With DFT (PBEsol), we obtain for the band of the symmetric Si-C stretch of CH3 bonded to Si (mixed with the motion of the slab's own bonds; symmetric Si-O stretch of O bonded to two Si; one mode per cell) at the reacting site after the step O-H* + SiMe3(OEt) → O-SiMe2(OEt)* + CH4 on OH-terminated α-cristobalite SiO2(101) with 4.9 single Si-OH groups per nm² (cell covering 1.6 square nanometres) (remark: the product may have lower forms) a mean bond distance of the stretching bonds of 1.852 angstrom.